Calculated properties

Task: estimate the r2SCAN+rVV10//rev-vdW-DF2 result for BOC(CH3)(CHC(CH3)(O)) adsorbed on the Ir (111) facet (remark: the same calculation in rev-vdW-DF2 missed its lab check; some starts fell apart, so it may be short-lived).
Answer: formation energy referenced to gas-phase BH3, H2O, CH4 and H2 2.01 eV

Task: estimate the rev-vdW-DF2 result for SiHOH(ads) on Mo(111) (remark: this method missed its lab check).
Answer: energy of formation from H2O(g), SiH4(g) and H2(g) -3.02 eV

Task: estimate the r2SCAN+rVV10//rev-vdW-DF2 result for SiH2(ads) on Rh(211) (remark: the same calculation in rev-vdW-DF2 missed its lab check; some starts fell apart, so it may be short-lived; the slab's lower magnetic state isn't used).
Answer: E_form using SiH4 gas and H2 gas as references -2.40 eV

Task: estimate the HISS result for interstitial H2 in low-density a-InGaZnO4 (5.24 g/cm³) (site-averaged next to voids, Fermi level at Ec, reference state: gaseous H2) (remark: a learned potential made the glass; not checked against measurements).
Answer: formation energy of intact H2 in charge state 0 -0.05 eV

Q: What does rev-vdW-DF2 give for RuO(PhEt) adsorbed on Ru(0001) (PhEt: ethylbenzene) (remark: this method missed its lab check)?
A: The formation energy relative to Ru(s), CH4(g), H2O(g) and H2(g) is 6.54 eV.

Task: estimate the DD-PBE0 result for interstitial F in amorphous In-Zn oxide (In:Zn = 2:1) (at a site where it rests at charge -1 as a fluoride ion, with F bonded to Zn at 2.01 Å, Zn at 2.08 Å, Zn at 2.29 Å, Fermi level at the conduction band minimum, against ½F2) (remark: a learned potential made the glass; not checked against measurements; one site in one model).
Answer: energy required to form the defect in charge state -1 -2.95 eV

Task: estimate the DFT (r2SCAN) result for a substitutional fluorine impurity (F_O) in an amorphous oxide of In and Zn in the atomic ratio 1:5 (fourfold oxygen site, Zn–O bonds of 1.94, 1.94, 2.03 and 2.14 Å before substitution, εF at the CBM, ½F2 and ½O2 as references) (remark: a learned potential made the glass; not checked against measurements; one site in one model).
Answer: energy required to form the defect in charge state +1 -1.78 eV

Task: estimate the RPBE//rev-vdW-DF2 result for SiCl2N(CH3)2* on Si-terminated t-WSi2(112) (remark: the same calculation in rev-vdW-DF2 missed its lab check).
Answer: formation energy against CH4(g), NH3(g), SiH4(g), HCl(g) and H2(g) 0.12 eV

Q: What does optB88-vdW//rev-vdW-DF2 give for CH3N(CH2)CH2CN(CH3)CH3 adsorbed on Co(0001) (remark: the same calculation in rev-vdW-DF2 missed its lab check)?
A: The energy of formation from CH4(g), NH3(g) and H2(g) is 5.43 eV.

Task: estimate the rev-vdW-DF2 result for SiClF2 on Co/Si-terminated CoSi2(110) (remark: this method missed its lab check).
Answer: formation energy referenced to gas-phase HF, SiH4, HCl and H2 -4.23 eV

Task: estimate the r2SCAN+rVV10//rev-vdW-DF2 result for Co(NO) adsorbed on Co/Si-terminated CoSi(100) (remark: the same calculation in rev-vdW-DF2 missed its lab check; the slab's lower magnetic state isn't used).
Answer: formation energy relative to Co(s), NH3(g), H2O(g) and H2(g) 2.75 eV

Q: What does DFT (r2SCAN) give for oxygen vacancy (V_O) close to the interface between amorphous Al2O3 and amorphous InGaZnO4 (3-coordinated site (all Al) in a-Al2O3, 5.1 Å away from interface 2, EF at the top of the a-InGaZnO4 valence band, μ set by molecular O2) (remark: one site in one model; includes a wider rearrangement of the stack; not converged with the cell's size; a lower structure may be missing; not checked against measurements)?
A: The formation energy of the +2 charge state is -0.06 eV.

Task: estimate the HISS result for N on O's site in amorphous In-Ga-Zn oxide (In:Ga:Zn = 2:1:3) (at an O site originally bonded to Zn at 1.85 Å, Zn at 2.10 Å, In at 2.15 Å, Fermi level at the conduction band minimum, against ½N2 and ½O2) (remark: a learned potential made the glass; not checked against measurements, and a related check on crystals missed; a single hole may be bound too weakly; one site in one model).
Answer: energy required to form the defect in charge state 0 4.67 eV

Q: What does HISS give for V_O near the a-SiO2/a-InGaZnO4 interface, model 2 (a-InGaZnO4 side, 4.4 Å from interface 2, local coordination 1 Ga + 1 In + 1 Zn, Fermi level at the valence band maximum of a-InGaZnO4, O2 molecule reference) (remark: one site in one model; not checked against measurements)?
A: The formation energy of the 0 charge state is 3.84 eV.

Q: What does hybrid DFT (HSE06) give for a peroxide center from intrinsic hole trapping (q = +2) in amorphous indium-gallium-zinc oxide with a metal atom ratio of 2:1:1 (on atoms within a few Å of an O site at the top of the valence band, originally bonded to Ga at 1.94 Å, Zn at 1.95 Å, In at 2.06 Å, Fermi level at the conduction band minimum, against the perfect film) (remark: a learned potential made the glass; not checked against measurements, and a related check on crystals missed; one site in one model)?
A: The energy required to form the defect in charge state +2 is 2.75 eV.

Task: estimate the RPBE//rev-vdW-DF2 result for cyclo[C(CCH3)CCHCHCH] adsorbed on Si-terminated NiSi2(111) (remark: the same calculation in rev-vdW-DF2 missed its lab check).
Answer: E_form using CH4 gas and H2 gas as references 9.58 eV